## FeNi2B3 (iron nickel boride) in C2/m, under +0.75% shear between [100] and [010]
DFT (PBE) results
magnetic moment per atom: 0.12 Bohr magnetons per atom

## spinel FeCr2S4 in Fd-3m, (001) in-plane biaxial strain of -1%
DFT (PBE) results
remark: not the ground state
magnetic moment per atom: 1.38 Bohr magnetons per atom
experiment: unstrained FeCr2S4 (spinel, Fd-3m): saturation moment per atom 0.214 μB

## intermetallic CuRuCoNi in F-43m
DFT (PBEsol) results
magnetic moment per atom: 0.92 Bohr magnetons per atom

## intermetallic Fe6PtNi in P4/mmm
TPSS results
magnetic moment per atom: 2.14 Bohr magnetons per atom

## Pb2BiVO6 (lead bismuth vanadium oxide) in P4/mmm, pressure: 12 GPa
hybrid DFT (HSE06) results
remark: not the ground state
magnetic moment per atom: 0.11 Bohr magnetons per atom

## FeRhO4 (iron rhodium oxide), sheet
DFT (PBE) results
magnetic moment per atom: 0.39 Bohr magnetons per atom

## CoAg2Cu in Ama2, -1% uniaxial strain along [010]
DFT (PBEsol) results
magnetic moment per atom: 0.35 Bohr magnetons per atom

## Y2MnAlO6 (yttrium manganese aluminum oxide) in R-3
DFT (PBEsol) results
magnetic moment per atom: 0.40 Bohr magnetons per atom

## intermetallic Fe2Co3PdNi2 in Pmm2, under +3.6% shear between [001] and [010]
DFT (PBE) results
magnetic moment per atom: 1.51 Bohr magnetons per atom

## CaFe2S4 (calcium iron sulfide) in I4_1/amd
revPBE results
magnetic moment per atom: 0.00 Bohr magnetons per atom

## Sr2TiMnO6 (strontium titanium manganese oxide) in P4/mmm, pressure: 12 GPa
DFT (r2SCAN) results
remark: not the ground state
magnetic moment per atom: 0.30 Bohr magnetons per atom

## MoReS3Te in P3m1
SCAN results
magnetic moment per atom: 0.09 Bohr magnetons per atom

## intermetallic Fe5Co4Pt in P4/mmm
DFT (r2SCAN) results
magnetic moment per atom: 2.24 Bohr magnetons per atom

## As2FeGaO6 in R3
DFT (PBEsol) results
magnetic moment per atom: 0.50 Bohr magnetons per atom

## intermetallic Ag2CuTi in P4/mmm, pressure: 16 GPa
DFT (PBE) results
magnetic moment per atom: 0.00 Bohr magnetons per atom

## CoCu2Ni in Cm, on the lattice of CoPt2Ni
DFT (PBE) results
magnetic moment per atom: 0.56 Bohr magnetons per atom

## Tl2MnGeTe4 in I-42m, -2.4% biaxial strain in the (001) plane
RPBE results
magnetic moment per atom: 0.00 Bohr magnetons per atom

## intermetallic Fe2CoPt5 in P4/mmm, constrained to the Fe2CoNi5 lattice
DFT (PBEsol) results
magnetic moment per atom: 0.93 Bohr magnetons per atom

## BaPbV2Se6 in P-6m2, at 6 GPa
DFT (PBEsol) results
magnetic moment per atom: 0.11 Bohr magnetons per atom

## intermetallic MgGd2Co6Ni3 in R3m
PBE+U results
magnetic moment per atom: 0.45 Bohr magnetons per atom

## CuSeO4 in Cmcm
DFT (PBE) results
magnetic moment per atom: 0.17 Bohr magnetons per atom

## intermetallic Fe2MnNi in P2/m
SCAN results
magnetic moment per atom: 2.23 Bohr magnetons per atom

## intermetallic Mo3Ru3Co in R3m, (0001) in-plane biaxial strain of +3%
DFT (PBEsol) results
magnetic moment per atom: 0.14 Bohr magnetons per atom

## V3ReS4Se4 in P-6m2
PBE+D3(BJ) results
magnetic moment per atom: 0.23 Bohr magnetons per atom

## EuH2 (europium hydride) in Fm-3m
PBE+SOC results
magnetic moment per atom: 2.30 Bohr magnetons per atom

## AgMnTaO4 (silver manganese tantalum oxide) in P4_322
DFT (r2SCAN) results
magnetic moment per atom: 0.00 Bohr magnetons per atom

## Mn2Sb2Te5 in P-3m1, uniaxial strain ∥ [11-20]: +1.5%
PBE+D3(BJ) results
magnetic moment per atom: 1.08 Bohr magnetons per atom

## B20 MnSi in P213, +1% biaxial strain in the (001) plane
DFT-LDA results
magnetic moment per atom: 0.41 Bohr magnetons per atom
experiment: unstrained MnSi (P213): saturation moment per atom 0.2 μB (magnetization measurement)

## intermetallic IrCo2Ni in P3m1
DFT (PBE) results
magnetic moment per atom: 1.07 Bohr magnetons per atom

## Co2RuSi in Fm-3m
DFT (PBE) results
magnetic moment per atom: 0.94 Bohr magnetons per atom

## intermetallic CoNi2Al in R-3m, constrained to the CoCu2Al lattice
DFT-LDA results
magnetic moment per atom: 0.55 Bohr magnetons per atom

## TiPt2Pd in P4mm, on the lattice of TiCo2Pd
DFT (PBEsol) results
remark: doubtful
magnetic moment per atom: 0.02 Bohr magnetons per atom